First-principles data

formula, symmetry, theory, vibrational free energy (50 K) [meV/atom], vibrational free energy (100 K) [meV/atom], vibrational free energy (200 K) [meV/atom], vibrational free energy (298 K) [meV/atom], vibrational free energy (600 K) [meV/atom], vibrational free energy (1000 K) [meV/atom]
C2 N2 S2 Sr1, C2/c, r2SCAN, 84, 81, 66, 43, -63, -255
Cs2 Mo3 O10, C2/c, r2SCAN, 65, 60, 44, 20, -90, -291
CaSe2O5, Pbcn, r2SCAN, 64, 61, 48, 27, -74, -262
Cs2 Ni3 S4, P63/mmc, r2SCAN+rVV10, 37, 32, 14, -15, -145, -376
Ag2MnAlTe4, I-4, r2SCAN+rVV10, 22, 14, -16, -56, -224, -506
Ba3 Mo2 O8, C2, r2SCAN+U, 52, 49, 32, 6, -112, -324
Ge1 K1 S4 Y1, P21, r2SCAN+rVV10, 37, 33, 15, -13, -141, -368
Zn5SeS4, P3m1, r2SCAN, 37, 33, 16, -11, -136, -361
Ba1 Mg2 O3, Immm, r2SCAN, 60, 58, 49, 32, -58, -233
YFe4Ge2, P42/mnm, r2SCAN, 33, 30, 12, -15, -144, -373
ordered Hg0.5Cd0.5Te0.5Se0.5, R3m, r2SCAN+rVV10, 15, 5, -29, -76, -262, -569
Ca2Mg5Si8O22F2, C2/m, r2SCAN, 91, 90, 85, 74, 8, -132